## Fm-3m ScAs(100) on P42/mnm GeO2(100)
r²SCAN+rVV10 results
minimum interfacial distance: 2.14 Å
dipole-induced potential shift at the interface: -2.17 eV

## Pm-3m Sc3InN(100) on Ibam Ba2ZnAs2(110), fit 2
r²SCAN+rVV10 results
minimum interfacial distance: 2.70 Å
dipole-induced potential shift at the interface: 1.96 eV

## Cmcm ScGe (010)/I$\bar{4}$2m Cu$_{2}$WS$_{4}$ (001)
r²SCAN+rVV10 results
minimum interfacial distance: 2.65 Å
dipole-induced potential shift at the interface: -1.59 eV

## P4/nmm TaMoN(001) on Pnma Ca2Si(100)
r²SCAN+rVV10 results
minimum interfacial distance: 2.33 Å
dipole-induced potential shift at the interface: 0.715 eV

## I4/mmm Ba$_{2}$ZnN$_{2}$ (001)/I$\bar{4}$2d CuAlTe$_{2}$ (001), fit 2
r²SCAN+rVV10 results
minimum interfacial distance: 2.60 Å
dipole-induced potential shift at the interface: -3.18 eV

## Fm$\bar{3}$m Ag (111)/R$\bar{3}$m TlErS$_{2}$ (0001)
r²SCAN+rVV10 results
minimum interfacial distance: 2.85 Å
dipole-induced potential shift at the interface: 0.989 eV

## P6$_{3}$/mmc Ti$_{2}$AlC (0001)/C2/m As$_{2}$Te$_{3}$ (100)
r²SCAN+rVV10 results
minimum interfacial distance: 2.52 Å
dipole-induced potential shift at the interface: 0.0411 eV

## Cmcm ZrSi2(001) on P63/mmc BaAgP(11-20), fit 4
r²SCAN+rVV10 results
minimum interfacial distance: 2.26 Å
dipole-induced potential shift at the interface: 1.74 eV

## Pmmn Ag$_{3}$Sn (100)/P$\bar{3}$m1 Pr$_{2}$O$_{2}$Se (01$\bar{1}$1)
r²SCAN+rVV10 results
minimum interfacial distance: 2.19 Å
dipole-induced potential shift at the interface: 1.12 eV

## P63/mmc SrCuAs(10-10) on Fd-3m Si(100)
r²SCAN+rVV10 results
minimum interfacial distance: 2.30 Å
dipole-induced potential shift at the interface: -1.15 eV

## P$\bar{3}$m1 Sc$_{2}$C (0001)/P$\bar{1}$ Ca$_{2}$V$_{2}$O$_{7}$ (001)
r²SCAN+rVV10 results
minimum interfacial distance: 2.05 Å
dipole-induced potential shift at the interface: -1.01 eV

## Pm$\bar{3}$n Nb$_{3}$Au (111)/I4$_{1}$/amd TbVO$_{4}$ (100)
r²SCAN+rVV10 results
minimum interfacial distance: 2.02 Å
dipole-induced potential shift at the interface: -0.714 eV

## Fm-3m ZrN(100) on I4/mmm Ba2SnO4(001)
r²SCAN+rVV10 results
minimum interfacial distance: 1.94 Å
dipole-induced potential shift at the interface: 1.17 eV

## P63/mmc Hf(10-11) on Pna21 BiInO3(100), fit 2
r²SCAN+rVV10 results
minimum interfacial distance: 1.93 Å
dipole-induced potential shift at the interface: -0.441 eV

## Fm$\bar{3}$m Rh (100)/Pmc2$_{1}$ AlGaN$_{2}$ (010) [wurtzite (10-10)]
r²SCAN+rVV10 results
minimum interfacial distance: 2.08 Å
dipole-induced potential shift at the interface: 0.317 eV

## Pm$\bar{3}$m FeCo (110)/Pnnm RuP$_{2}$ (010)
r²SCAN+rVV10 results
minimum interfacial distance: 2.16 Å
dipole-induced potential shift at the interface: -0.164 eV